DFT results

A neutral Al atom on Si's site in clean strained-Si (001) surface (2×1, +3.0% in-plane strain) (2.51 nm² surface cell) was studied in rev-vdW-DF2//r2SCAN+rVV10 (remark: r2SCAN+rVV10 missed its lab check; a bare dimer is flat rather than buckled in some state; a structure isn't fully relaxed; includes a rearrangement of the surface; on this stretched face a flat dimer may be lower; the reference has a trapped carrier, so it depends on that one's depth), where its third-layer segregation energy under a dimer row, referenced to the ninth layer, negative if favourable equals -0.73 eV and its E_seg(9→4), site below a dimer row, negative = favourable equals -1.08 eV.